Formula; Symmetry; Functional; Formation energy [eV/atom]
PtPb2; I4/mcm, tetragonal; GGA-PBE; -0.14
TcO(SO4); C2/c, monoclinic; HSE06; -1.35
Na2MnN2; I-4, tetragonal; r²SCAN+rVV10; -0.23
Lu2NBr2; P-3m1, trigonal; r²SCAN+rVV10; -1.95
Zn2P2S6; C2/m; GGA-PBEsol; -0.44
SrMn2H6; Fd-3m, cubic; r²SCAN; -0.24
NiBe3; I4/mmm, tetragonal; r²SCAN; -0.29
lithium ozonide; P4_2/ncm, tetragonal; r²SCAN; -0.59
K2LaNbO5; P4/nmm, tetragonal; r²SCAN; -2.88
CeBe4N4; I4/m; GGA-PBE; -1.05
ZnMn4Fe2O7; C2/m, monoclinic; r²SCAN+U; -1.76
Na2MnF4; P4_122, tetragonal; r²SCAN; -2.92
Rb3BiF6; R-3, rhombohedral; r²SCAN; -2.82
Rb4CdI6; Im-3m, cubic; r²SCAN+rVV10; -1.39
PbFe2F6; C2/c, monoclinic; r²SCAN+U; -2.51
SrMgZnP2; P3m1; LAK; -0.99